{"formula": "bare Ta(110)", "case": "surface Ta atom (bonded to 10 Ta, and to 2 F of the adsorbate; 0.1 Å above the adsorbate-free surface's top heavy atom; one of 3 alike) beside reacted SF6 (split into FS (on Ta) and 5 × F (on Ta)), coverage 0.81 per nm²", "xc": "r2SCAN+rVV10", "remark": "other products may be lower", "smallest bonded Ta–Ta distance [Å]": 2.78, "longest Ta–Ta bond [Å]": 3.35, "closest Ta–F contact distance to the adsorbate [Å]": 2.20, "longest surface–adsorbate Ta–F bond [Å]": 2.27}